Crystal & Symmetry & Case & Functional & Remark & Interatomic distance for the most elongated Ni–Ni neighbor pair under 20.2% tensile strain [Å] & Interatomic distance for the most elongated Ni–Ni neighbor pair under 21% tensile strain [Å] & Interatomic distance for the most elongated Ni–Ni neighbor pair under 21.8% tensile strain [Å] & Interatomic distance for the most elongated Ni–Ni neighbor pair under 22.5% tensile strain [Å] & Interatomic distance for the most elongated Ni–Ni neighbor pair under 24% tensile strain [Å] & Interatomic distance for the most elongated Ni–Ni neighbor pair under 27% tensile strain [Å] \\
\hline
orthorhombic NiSi & Pnma & MnP-type, b < a < c, uniaxial strain perpendicular to (001), transverse lattice vectors fixed & r²SCAN & the structure may change to another form before the highest stress; past the first instability in r2SCAN & 3.571 & 3.617 & 3.690 & 3.722 & 3.797 & 3.910 \\